DFT results

crystal; space group; method; result
TaW4N5; Amm2; r²SCAN+SOC; electronic density of states near the Fermi level (within about 0.2 eV) 0.465 states/eV per atom
Ga₂I₃Br; C2; HSE06+D3(BJ); E_form -0.85 eV/atom